Calculated properties

α-Al2O3 (R-3c), Zr incorporated on the Al sublattice paired with Hf incorporated on the Al sublattice, charge -1, spin 1/2, about C1 symmetry, nucleus: O with 3 Al at 1.83 to 2.12 Å and 1 Hf at 2.12 Å, 3.29 Å from the atom with the most spin / hybrid DFT (HSE06) / l = 1 component of the spin population in the atom's PAW sphere 0.013 electrons
wurtzite AlN (P6_3mc), Sc incorporated on the Al sublattice paired with Hf incorporated on the Al sublattice, charge -1, spin 1, about Cs symmetry, nucleus: N with 3 Al at 1.86 to 1.87 Å, 1 Sc at 2.13 Å and 1 Hf at 2.79 Å, 2.79 Å from the atom with the most spin / hybrid DFT (HSE06) / l = 1 component of the spin population in the atom's PAW sphere 0.009 electrons